{"formula": "LiPuBr6", "sg": "C2/m, no. 12", "xc": "r2SCAN+rVV10", "electron mass (at 4° from c) [m_e]": 46}